Compound & Symmetry & System & Method & Remark & Result & experiment \\
\hline
GaAl2SbAs2 & I-4m2 & at 4 GPa & PBE & doubtful & average high-frequency dielectric constant 11.75; static refractive index n(0) averaged over directions 3.428 & - \\
Hf3S4Se2 & P-3m1 & P-3m1 ordered phase, 17% dissimilar pairs & B3LYP & doubtful: it includes the strain energy of another functional's geometry & total energy minus that of the P-3m1 configuration in which 33% of pairs are unlike 3.406 meV/atom & - \\
cubic Cs3AlF6 & - & uniaxially strained by +2% along [111], zero transverse strain & r²SCAN & without LO-TO splitting & highest Γ-point phonon frequency 556 1/cm & - \\
NbMo2ReS8 & P-6m2 & - & PBE+D3(BJ) & - & theoretical Eg 0.00 eV & - \\
Pb2ZrSnO6 & P4mm & -0.5% biaxial strain in the (110) plane & PET-MAD-S 1.6 (machine-learned potential) & - & strain energy Es 0.591 meV/atom; avg. in-plane stress (+ = tension) -1.353 GPa & - \\
LiInO2 & R-3m & - & PBEsol & - & total energy with respect to the P4/mmm structure -263.5 meV/atom & - \\
VTa2NbO8 & Cmmm & - & PBEsol & - & first-shell Ta bond distance (max.) 2.054 Å & - \\
GaAl3As4 & Amm2 & -1.5% uniaxial strain along [100] & LDA & - & theoretical minimum direct energy gap 0.936 eV & unstrained Ga0.25Al0.75As (alloy, F-43m): smallest direct gap 2.42 eV (300 K, Schottky barrier photoresponse) \\